Task: estimate the rev-vdW-DF2 result for the elementary step CH3Br* → CH3* + Br* on the Si-terminated ZrSi2(021) surface, axes c < a < b (remark: not checked against measurements).
Answer: ΔEr (each adsorbed species calculated separately) -2.33 eV

Task: estimate the r²SCAN+rVV10 result for the etch step (*GeH)(*Si)2Si(OH) + HBr(g) → (*Si)2SiBr(OH) + *GeH2 (HBr breaking the Si-Ge dimer bond) on Si0.5Ge0.5(100) with Si–Ge dimers carrying OH on Si and H on Ge, on alternate sides of the row (at a site where one Si atom starts bonded to O at 1.66, Si at 2.35, Si at 2.37, Ge at 2.47 Å, 1.22 nm² cell) (remark: not checked against measurements; one random arrangement of the alloy).
Answer: reaction energy with the separated reactants as the zero of energy -1.11 eV

Task: estimate the r²SCAN+rVV10//rev-vdW-DF2 result for the reaction Cu(hfac)* + H* → Cu* + Hhfac* on Al/Cu-terminated η2-CuAl(001) (axes b < c < a) (Hhfac: hexafluoroacetylacetone (enol), hfac: hexafluoroacetylacetonate) (remark: this method puts whole depositions too far uphill).
Answer: ΔEr (each adsorbed species calculated separately) 0.61 eV

Q: What does r²SCAN+rVV10//rev-vdW-DF2 give for the surface reaction CH3NC(CH3)(O)NCH3(ads) → Me-amd(ads) + O(ads) on Co(0001) (Me-amd: N,N'-dimethylacetamidinate) (remark: not checked against measurements)?
A: The ΔEr (each adsorbed species calculated separately) is -1.43 eV.

Task: estimate the r²SCAN+rVV10//rev-vdW-DF2 result for the reaction Al(CH3CH(CH2)CH3)(dmap)* → Al(CH3CH(CH2)CH3)* + dmap* on Al/Cu-terminated θ-CuAl2(101) (dmap: 1-dimethylamino-2-propoxide) (remark: this method puts whole depositions too far uphill).
Answer: ΔEr (each adsorbed species calculated separately) 0.58 eV

Task: estimate the r²SCAN+rVV10//rev-vdW-DF2 result for the reaction Ni(cyclo[CCHCHCHCH])* → Ni* + cyclo[CCHCHCHCH]* on Ni/Si-terminated NiSi(010) (axes b < a < c) (remark: this method puts whole depositions too far uphill).
Answer: ΔEr (each adsorbed species calculated separately) -0.18 eV

Q: What does rev-vdW-DF2 give for the reaction CH3CH2OH* → CH3CH2O* + H* on Ru(0001) precovered with 9.8 O per nm² (1.02 nm² cell) (remark: not checked against measurements)?
A: The ΔEr (each adsorbed species calculated separately) is 0.37 eV.

Q: What does r²SCAN+rVV10//rev-vdW-DF2 give for bond cleavage in HCOOH* yielding COOH* and H* on the (111) facet of Rh after preadsorption of 1.9 C5H4Et per nm² (1.57 nm² cell) (remark: not checked against measurements; the slab's lower magnetic state isn't used)?
A: The ΔEr (each adsorbed species calculated separately) is -0.85 eV.

Q: What does rev-vdW-DF2 give for the surface reaction cod* → cyclo[CH2CH2CHCHCH2CHCHCH]* + H* on the (111) facet of Pt (cod: 1,5-cyclooctadiene) (remark: not checked against measurements)?
A: The ΔEr (each adsorbed species calculated separately) is -0.33 eV.

Task: estimate the r²SCAN+rVV10 result for the reaction Se-Se + H2O → Se-OH + H-Se of one molecule with one Se-Se bond in amorphous phase of As2Se3 (at one 2.36 Å bond picked as typical, with the attacked Se bonded to 1 Se and 1 As, and the leaving Se to 1 Se and 1 As at an angle of 108° to the bond) (remark: this method missed its lab check on reaction energies; a learned potential made the glass).
Answer: energy of the product minus that of the free molecule plus the empty glass 1.19 eV

Task: estimate the rev-vdW-DF2 result for N(CH3)3* → CH3N(CH2)CH3* + H* on the Al-terminated NiAl(100) surface (remark: not checked against measurements).
Answer: ΔEr (each adsorbed species calculated separately) -0.71 eV

Task: estimate the optB88-vdW//rev-vdW-DF2 result for the dissociation of adsorbed H2 into 2 H adatoms on Ir(111) with PF3 preadsorbed at 2.9 nm⁻² (1.03 nm² cell) (remark: not checked against measurements).
Answer: ΔEr (each adsorbed species calculated separately) -0.77 eV

Task: estimate the RPBE//r²SCAN+rVV10 result for the reaction O-H* + ZrCl4 → O-ZrCl3* + HCl (first ligand exchange) on a-InGaZnO4 (6.9 OH/nm²) (1.16 nm² cell) (remark: not checked against measurements; one patch of a glass that a learned potential made; other bonds change too).
Answer: net energy change from isolated reactants to isolated products -0.23 eV, energy of the adsorbed products relative to the separated reactants, prior to desorption -0.16 eV and ΔE_des (gaseous product) -0.08 eV

Q: What does r²SCAN+rVV10//rev-vdW-DF2 give for the reaction CH3CH2OH* → CH2CH2OH* + H* on Mo(110) precovered with 2.9 (CH3)3CN per nm² (1.75 nm² cell) (remark: not checked against measurements)?
A: The ΔEr (each adsorbed species calculated separately) is -0.50 eV.

Task: estimate the optB88-vdW//rev-vdW-DF2 result for the reaction SiH2Cl2* → SiHCl2* + H* on Si-terminated NiSi2(111) precovered with 1.7 PF3 per nm² (1.15 nm² cell) (remark: not checked against measurements; an adsorbed state may be short-lived).
Answer: ΔEr (each adsorbed species calculated separately) -0.87 eV

Task: estimate the rev-vdW-DF2 on r²SCAN+rVV10 geometries result for the reaction Ga-O + NH3 → Ga-NH2 + H-O of one molecule with one Ga-O bond in amorphous Ga2O3 (at one 1.79 Å bond picked for a low transition state and for a low product, with the attacked Ga bonded to 4 O, and the leaving O to 2 Ga at an angle of 103° to the bond) (remark: the same calculation in r2SCAN+rVV10 missed its lab check on reaction energies; a learned potential made the glass; other bonds change too; the search is unsure in glasses with a metal; the attacked bond doesn't fully break; includes a lasting rearrangement of the glass).
Answer: energy of the product minus that of the free molecule plus the empty glass -0.97 eV